Task: estimate the TM result for Li₂MgNi₃H₉ in P3̄m1, No. 164.
Answer: D(E) averaged from about 0.4 eV below to about 0.4 eV above EF 0.141 states/eV per atom

Q: What does r²SCAN+rVV10 give for HfVCo2B6 in C2/m?
A: The D(E) averaged from about 0.4 eV below to about 0.4 eV above EF is 0.283 states/eV per atom.

Q: What does r2SCAN give for Sc₃Ti₅N₈ in R3̄m, No. 166 (uniaxial [11̄00] strain of -2%)?
A: The D(E) averaged from about 0.4 eV below to about 0.4 eV above EF is 0.343 states/eV per atom, the strain energy Es is 6.117 meV per atom and the uniaxial stress (tension positive) is -9.366 GPa.

Task: estimate the LDA result for MnFePdNi₉ in P4mm, No. 99.
Answer: D(E) averaged from about 0.4 eV below to about 0.4 eV above EF 1.238 states/eV per atom, electron spin polarization in an energy window around EF -27.49 % and maximum site-projected spin moment 2.913 Bohr magnetons

Task: estimate the GFN1-xTB (tight binding) result for ZrTi3Se12 in Cm (+0.5% uniaxial strain along [100]).
Answer: D(E) averaged from about 0.4 eV below to about 0.4 eV above EF 0.628 states/eV per atom

Task: estimate the PBEsol result for Ta₇Au₆ in R3̄m, No. 166.
Answer: D(E) averaged from about 0.4 eV below to about 0.4 eV above EF 0.806 states/eV per atom

Task: estimate the optB88-vdW result for W₂Mo₂P₅As₃ in Cm, No. 8 (pressurized to 1.5 GPa).
Answer: D(E) averaged from about 0.4 eV below to about 0.4 eV above EF 0.220 states/eV per atom

Task: estimate the PBEsol result for LaMn₂Si₂N in Cmmm, No. 65.
Answer: D(E) averaged from about 0.4 eV below to about 0.4 eV above EF 0.695 states/eV per atom and maximum site-projected spin moment 1.858 Bohr magnetons